Calculated properties

- Ru/o-HfO2/Ru stack in short circuit ((111)-oriented Pca2_1 film, (0001)-oriented metal), 6 cation planes thick, hcp Ru strained to fit the film, abrupt single-domain model, polarization counted from cubic fluorite, with 1/2 O added for each outermost cation at its top interface, polarized away from the top interface: HSE06 band edges on the r²SCAN+rVV10 line-up (remark: this method missed its lab check) electron Schottky barrier height with polarization pointing away from the interface 3.10 eV, φBn at the interface where P points from the film into the electrode 2.76 eV, hole Schottky barrier height with polarization pointing away from the interface 2.99 eV, hole Schottky barrier height with polarization pointing toward the interface 3.32 eV